Simulation summary

## InGaZnO₄ glass, reaction Ga-O + H2O → Ga-OH + H-O of one molecule with one Ga-O bond, in the product, for one typical 1.84 Å Ga–O bond, with the attacked Ga bonded to 4 O and the leaving O to 2 Ga and 1 Zn at 118° and 122° to the bond
r²SCAN+rVV10 results
remark: a learned potential made the glass; other bonds change too; the attacked bond doesn't fully break
Bader atomic charge Q of the attacked gallium centre: 1.90 e
leaving O Bader charge: -1.30 e
Bader charge of the molecule-derived O: -1.32 e
atoms-in-molecules (AIM) net charge of the transferred hydrogen: 0.64 e

## Ga₂O₃ glass, reaction Ga-O + H2 → Ga-H + H-O of one molecule with one Ga-O bond, reaction product at one 1.79 Å bond chosen for a low-energy saddle point, where the attacked Ga had 4 O neighbours and the leaving O had 2 Ga, its other bond lying at 103° to this one
r²SCAN+rVV10 results
remark: a learned potential made the glass; other bonds change too; reducing the cations instead may be far more favourable
Bader atomic charge Q of the attacked gallium centre: 1.70 e
leaving O Bader charge: -1.29 e
QTAIM charge of the molecule's attacking H atom: -0.34 e
atoms-in-molecules (AIM) net charge of the transferred hydrogen: 0.64 e